Simulation summary

rhombohedral Zr3N (space group R-3c) by DFT (r2SCAN) -> density 6.55 g/cm³, cohesive energy 6.49 eV/atom, states at Fermi level 0.78 per eV per atom
monoclinic Ag2MgGeSe2S2 (space group C2) by DFT (r2SCAN) -> density 4.62 g/cm³, energy above competing phases 58 meV/atom, cohesive energy 3.37 eV/atom